{"compound": "SiC adsorbed on Si-terminated TaSi2(10-12)", "method": "rev-vdW-DF2", "smallest bond length between C of the adsorbate and Si of the surface [angstrom]": 1.87, "smallest bond length between C of the adsorbate and Ta of the surface [angstrom]": 2.28, "shortest Si_ads–Si_surf distance [angstrom]": 2.42, "smallest bond length between Si of the adsorbate and Ta of the surface [angstrom]": 2.63, "C–Si bond length in the adsorbate [angstrom]": 1.88}
{"compound": "CH3CC adsorbate on Mo3Si(110), Si-terminated", "method": "rev-vdW-DF2", "smallest bond length between C of the adsorbate and Si of the surface [angstrom]": 1.92, "smallest bond length between C of the adsorbate and Mo of the surface [angstrom]": 2.09, "d_max(C-C) within the adsorbate [angstrom]": 1.50, "C–H bond length in the adsorbate [angstrom]": 1.10}
{"compound": "CH3CHCH2 on Co/Si-terminated CoSi(100) with 15.4 preadsorbed Si atoms per nm²", "system": "cell cross-section 1.17 nm^2", "method": "rev-vdW-DF2", "remark": "the surface itself rearranges", "smallest bond length between C of the adsorbate and Si of the surface [angstrom]": 1.91, "longest intra-adsorbate C-H bond length [angstrom]": 1.11, "d_max(C-C) within the adsorbate [angstrom]": 1.54}
{"compound": "CH3CHCH adsorbed on the (110) facet of tetragonal-phase MoSi2 terminated by molybdenum and silicon", "method": "rev-vdW-DF2", "smallest bond length between C of the adsorbate and Si of the surface [angstrom]": 1.89, "smallest bond length between C of the adsorbate and Mo of the surface [angstrom]": 2.31, "C–H bond length in the adsorbate [angstrom]": 1.10, "d_max(C-C) within the adsorbate [angstrom]": 1.51}
{"compound": "CH2CHCC on the Si-terminated PtSi(011) surface (axes b < a < c)", "method": "rev-vdW-DF2", "remark": "the surface itself rearranges", "smallest bond length between C of the adsorbate and Si of the surface [angstrom]": 1.84, "d_max(C-C) within the adsorbate [angstrom]": 1.56, "C–H bond length in the adsorbate [angstrom]": 1.10}
{"compound": "CCCC adsorbed on Si-terminated tetragonal WSi2(112)", "method": "rev-vdW-DF2", "smallest bond length between C of the adsorbate and Si of the surface [angstrom]": 1.87, "smallest bond length between C of the adsorbate and W of the surface [angstrom]": 2.25, "d_max(C-C) within the adsorbate [angstrom]": 1.47}
{"compound": "CH2N(C)CHC adsorbate on Ni-terminated δ-Ni2Si(100) (lattice axes b < a < c)", "method": "rev-vdW-DF2", "smallest bond length between C of the adsorbate and Si of the surface [angstrom]": 1.82, "smallest bond length between C of the adsorbate and Ni of the surface [angstrom]": 1.86, "r(C–C) within the adsorbate [angstrom]": 1.40, "longest intra-adsorbate C-H bond length [angstrom]": 1.10, "longest intra-adsorbate C-N bond length [angstrom]": 1.44}
{"compound": "cyclo[CH(SiCl3)CHCHCHCH] adsorbed on Si-terminated NiSi2(111)", "method": "rev-vdW-DF2", "smallest bond length between C of the adsorbate and Si of the surface [angstrom]": 2.02, "longest intra-adsorbate Cl-Si bond length [angstrom]": 2.06, "Si–C bond length in the adsorbate [angstrom]": 1.87, "d_max(C-C) within the adsorbate [angstrom]": 1.55}
{"compound": "atomic C adsorbed on Si/Ti-terminated C54-TiSi2(131) (axes a < b < c)", "method": "rev-vdW-DF2", "remark": "the surface itself rearranges", "smallest bond length between C of the adsorbate and Si of the surface [angstrom]": 1.80, "smallest bond length between C of the adsorbate and Ti of the surface [angstrom]": 2.15}
{"compound": "CH3N(CH3)CH2CHCH2 adsorbed on the Ni/Si-terminated NiSi(111) surface", "method": "rev-vdW-DF2", "smallest bond length between C of the adsorbate and Si of the surface [angstrom]": 1.93, "smallest bond length between N of the adsorbate and Si of the surface [angstrom]": 2.15, "d_max(C-C) within the adsorbate [angstrom]": 1.54, "longest intra-adsorbate C-N bond length [angstrom]": 1.51}
{"compound": "CH3NCH adsorbate on NbSi2(10-12), Si-terminated", "method": "rev-vdW-DF2", "smallest bond length between C of the adsorbate and Si of the surface [angstrom]": 1.84, "smallest bond length between C of the adsorbate and Nb of the surface [angstrom]": 2.36, "smallest bond length between N of the adsorbate and Si of the surface [angstrom]": 1.87, "smallest bond length between N of the adsorbate and Nb of the surface [angstrom]": 2.35, "C–H bond length in the adsorbate [angstrom]": 1.10, "longest intra-adsorbate C-N bond length [angstrom]": 1.48}
{"compound": "CH3CHCH2 adsorbed on Si-terminated MnP-type RhSi(011) (axes b < a < c)", "method": "rev-vdW-DF2", "smallest bond length between C of the adsorbate and Si of the surface [angstrom]": 1.95, "C–H bond length in the adsorbate [angstrom]": 1.10, "d_max(C-C) within the adsorbate [angstrom]": 1.57}
{"compound": "cyclo[CH2CH2CH2CHCH](ads) on Mo5Si3(110), Si-terminated", "method": "rev-vdW-DF2", "smallest bond length between C of the adsorbate and Si of the surface [angstrom]": 1.93, "d_max(C-C) within the adsorbate [angstrom]": 1.56}
{"compound": "CO on bare beta-Si3N4(0001)", "system": "molecularly adsorbed at 0.67 per nm²", "method": "r2SCAN+rVV10", "remark": "the surface is metastable, as it has a lower form", "shortest C_ads–Si_surf bond distance [angstrom]": 2.17, "shortest O_ads–Si_surf bond distance [angstrom]": 1.80, "shortest C_ads–N_surf bond distance [angstrom]": 1.33, "largest change in C-O bond length on adsorption [angstrom]": 0.214}
{"compound": "CH3C(CH2)OH adsorbed on the Co/Si-terminated CoSi2(110) surface", "method": "rev-vdW-DF2", "smallest bond length between C of the adsorbate and Si of the surface [angstrom]": 1.95, "smallest bond length between O of the adsorbate and Co of the surface [angstrom]": 2.15, "r(C–C) within the adsorbate [angstrom]": 1.52, "C–O bond length in the adsorbate [angstrom]": 1.49}
{"compound": "CHCC adsorbed on Si-terminated ZrSi2(021) (axes c < a < b)", "method": "rev-vdW-DF2", "smallest bond length between C of the adsorbate and Si of the surface [angstrom]": 1.84, "smallest bond length between C of the adsorbate and Zr of the surface [angstrom]": 2.37, "d_max(C-C) within the adsorbate [angstrom]": 1.35, "C–H bond length in the adsorbate [angstrom]": 1.10}
{"compound": "SiCH2CHCH2 adsorbed on Si-terminated IrSi(011) (axes b < a < c)", "method": "rev-vdW-DF2", "smallest bond length between C of the adsorbate and Si of the surface [angstrom]": 1.94, "smallest bond length between Si of the adsorbate and Ir of the surface [angstrom]": 2.47, "shortest Si_ads–Si_surf distance [angstrom]": 2.48, "C–H bond length in the adsorbate [angstrom]": 1.10, "d_max(C-C) within the adsorbate [angstrom]": 1.57, "C–Si bond length in the adsorbate [angstrom]": 1.93}
{"compound": "CCHCHCHC/RuSi(110) (CsCl-type, Ru/Si-terminated)", "method": "rev-vdW-DF2", "smallest bond length between C of the adsorbate and Si of the surface [angstrom]": 1.84, "smallest bond length between C of the adsorbate and Ru of the surface [angstrom]": 2.08, "d_max(C-C) within the adsorbate [angstrom]": 1.47, "longest intra-adsorbate C-H bond length [angstrom]": 1.10}
{"compound": "CH2C(O)CHCCH on the Sc/Si-terminated ScSi(010) surface (c < a < b setting)", "method": "rev-vdW-DF2", "smallest bond length between C of the adsorbate and Si of the surface [angstrom]": 1.96, "smallest bond length between C of the adsorbate and Sc of the surface [angstrom]": 2.33, "smallest bond length between O of the adsorbate and Sc of the surface [angstrom]": 1.99, "d_max(C-C) within the adsorbate [angstrom]": 1.45, "C–O bond length in the adsorbate [angstrom]": 1.33}
{"compound": "CH3C adsorbed on Si-terminated HfSi(210) (axes b < c < a)", "method": "rev-vdW-DF2", "smallest bond length between C of the adsorbate and Si of the surface [angstrom]": 1.88, "smallest bond length between C of the adsorbate and Hf of the surface [angstrom]": 2.13, "r(C–C) within the adsorbate [angstrom]": 1.50, "longest intra-adsorbate C-H bond length [angstrom]": 1.14}
{"compound": "Si0.5Ge0.5(100)-(2×1) with H-capped dimers (one H per dimer atom) and adsorbed CF3", "system": "molecularly adsorbed at 0.82 per nm²", "method": "r2SCAN+rVV10", "remark": "one random arrangement of the alloy; at best metastable, as a reacted form is lower in r2SCAN+rVV10; a bond of the surface opens", "shortest C_ads–Si_surf bond distance [angstrom]": 1.95, "largest change in C-F bond length on adsorption [angstrom]": 0.041}